With r2SCAN-L, we obtain for Te at the As position (Te_As) in AgIn2AsS2 (No. 119) (1 in 5) (remark: doubtful: it includes the strain energy of another functional's geometry) a ΔE_sub of 0.5 eV.

With HSE06, we obtain for Ga at the Zn position (Ga_Zn) in NbIrZn (No. 189) (1 in 9) a ΔE_sub of -0.9 eV.

Calculations on Ta at the Nb position (Ta_Nb) in L12 NbRu3 (No. 221) (1 in 8) with TM (remark: doubtful: it includes the strain energy of another functional's geometry) yield a ΔE_sub of -0.2 eV.

With PET-OMat-S (machine-learned potential), we obtain for Sb at the In position (Sb_In) in ZB indium(III) phosphide (1 in 16) a ΔE_sub of 1.7 eV.

With PET-OMAD-S+D3(BJ) (machine-learned potential), we obtain for Pt at the Ga position (Pt_Ga) in digallium pentatelluride (Ga2Te5) (No. 87) (1 in 8) a ΔE_sub of 1.9 eV.

With r2SCAN, we obtain for Pt at the Hf position (Pt_Hf) in c-trihafnium tetranitride (1 in 12) (remark: doubtful) a ΔE_sub of 7.6 eV.

With BLYP, we obtain for Ga at the Pt position (Ga_Pt) in CsHPtF6 (No. 5) (1 in 4) (remark: doubtful: it includes the strain energy of another functional's geometry) a ΔE_sub of -3.8 eV.

With SevenNet-l3i5 (machine-learned potential), we obtain for Al substituting for C (site 1 of 2) in Si6C (R3m) (1 in 8) a ΔE_sub of -0.8 eV.

With LDA, we obtain for C at the Se position (C_Se) in beta-gallium(II) selenide (No. 194) (1 in 16) (remark: doubtful: it includes the strain energy of another functional's geometry) a ΔE_sub of 4.3 eV.

With r2SCAN, we obtain for Cu at the Fe position (Cu_Fe) in ScFe4P2 (No. 136) (1 in 16) a ΔE_sub of 0.3 eV.

Calculations on W at the Mo position (W_Mo) in Mo2RhCo (No. 123) (1 in 16) with PET-OMat-S (machine-learned potential) yield a ΔE_sub of 0.0 eV.

Calculations on Sb substituting for As (site 3 of 3) in Ba2Au3CuAs4 (C222) (1 in 12) with HSE06 yield a ΔE_sub of -0.1 eV.